First-principles data

the reaction RuO(CH2CHCHCH2)* → RuO* + CH2CHCHCH2* on Ru(0001) | harmonic transition-state theory on RPBE//rev-vdW-DF2 | base-10 logarithm of the forward reaction rate constant in s⁻¹ at 200 °C 7.7 | base-10 logarithm of the forward reaction rate constant in s⁻¹ at 300 °C 8.7 | base-10 logarithm of the forward reaction rate constant in s⁻¹ at 400 °C 9.4 | log10(k_rev/s⁻¹) at 300 °C, per site at unit coverages 7.2
*CH2CH(CH2)O → *CH2CHCH2 + *O over Mo(111) | harmonic transition-state theory on rev-vdW-DF2 (remark: this method missed its lab check on barriers) | base-10 logarithm of the forward reaction rate constant in s⁻¹ at 200 °C 9.6 | base-10 logarithm of the forward reaction rate constant in s⁻¹ at 300 °C 10.3 | base-10 logarithm of the forward reaction rate constant in s⁻¹ at 400 °C 10.8 | log10(k_rev/s⁻¹) at 300 °C, per site at unit coverages -1.4